DFT results

Formula & Space group & Case & Functional & Remark & Result & experimental value \\
\hline
nickel tantalate & P42/mnm & (001) face, 4.5 Å thick & HSEsol & - & ionization potential 8.7 eV & - \\
Pt3Au & Pmmm & (110) face, 11.4 Å thick & r2SCAN & - & average nearest-neighbor distance ⟨dNN⟩ 2.761 Å; geometric slab thickness excluding atomic radii 9.577 Å; shortest interatomic distance 2.725 Å & - \\
tantalum & P63/mmc & (0001) face, 5.0 Å thick & r2SCAN & - & γ_surf 3.6 J m-2 & Ta (phase not stated): mean surface energy = 2.5 J/m² (at melting point) \\
V4InC2As & P-6m2 & (11-20) face, 4.5 Å thick & PBEsol & - & γ_surf 2.5 J m-2 & - \\
Zr3Ta2AlC2 & P3m1 & neutral V_Ta (site 1 of 2), vs. pure elements, 32 atoms/cell & PET-OMat-S (machine-learned potential) & - & formation enthalpy 3.5 eV & - \\
scheelite-type barium tungstate & I41/a & - & PBEsol & - & Hill-averaged shear modulus GH 25.12 GPa; Young's modulus (Voigt–Reuss–Hill average) 66.54 GPa; C11 98.10 GPa; C12 59.65 GPa; C13 44.13 GPa; C33 83.16 GPa & - \\
IrAsTe & P213 & O_As, substitution level 1/8 & PBEsol & doubtful: the moment doesn't fit the electron count, so bands are partly filled on this k-mesh & total spin moment ms of the cell 0.555 Bohr magnetons; largest single-site spin moment (m_max) 0.093 Bohr magnetons & - \\
Hf5C4N & I4/m & (110) face, 10.3 Å thick & HSE03 & doubtful & work function Φ 3.4 eV & - \\
Ba3In2Ge4 & C2/m & - & r2SCAN & - & E_f -0.6 eV/atom & - \\
TiV2Si6 & C222 & neutral v_Si (next to 5 Si, 1 Ti and 4 V), vs. pure elements, 36 atoms/cell & PBEsol & - & formation enthalpy 3.0 eV & - \\
Ca4Ag3Ge & R-3m & neutral V_Ag (next to 6 Ag and 8 Ca), vs. pure elements, 32 atoms/cell & r2SCAN & - & formation enthalpy 0.7 eV & - \\
Rb2MoWCl12 & R-3m & - & optPBE-vdW & - & net spin moment 0.1 Bohr magnetons per atom & - \\
Ca2Pd4CuAs3 & P-4m2 & neutral Ca_Pd (site 2 of 3), periodic cell with 30 atoms & r2SCAN+SOC & - & D(E) averaged from about 0.4 eV below to about 0.4 eV above EF 0.380 states/eV per atom & - \\
platinum(II) sulfide & P42/mmc & B_Pt, substitution level 1/16 & r2SCAN & - & a 3.470 Å; cell parameter along the c axis 6.074 Å; mean distance between the dopant and its 4 nearest neighbours 2.105 Å; ΔV_atom/V_atom -2.076 % & - \\
ScZnIn & P-62m & (10-10) face, 13.1 Å thick & r2SCAN+SOC & - & D(E) averaged from about 0.2 eV below to about 0.2 eV above EF 0.634 states/eV per atom & - \\
HfTi3C2 & P-3m1 & - & r2SCAN & - & D(E) averaged from about 0.4 eV below to about 0.4 eV above EF 0.755 states/eV per atom & - \\